formula & system & method & remark & gas-phase electronic contribution to the activation free energy at 25 °C [kJ mol⁻¹] & solvation contribution to the Gibbs free energy of activation (implicit solvent, 25 °C) [kJ mol⁻¹] & zero-point correction to the Gibbs free energy barrier at 25 °C [kJ mol⁻¹] & thermal contribution to the activation enthalpy (excluding zero-point energy) at 25 °C [kJ mol⁻¹] & −TΔ‡S (25 °C) [kJ mol⁻¹] \\
\hline
HF-induced splitting of Si(OSiH3)(OH)2-OSiH3 (SiO2 model cluster) at its Si–O bond with H3O⁺ as co-reactant under aqueous conditions & 3 further explicit waters, etchant at 1 mol/L, its parts already together, associative path & ωB97M-V/SMD//B3LYP-D4 & this method missed its lab check & -41.8 & 28.4 & 17.5 & -4.7 & 68.2 \\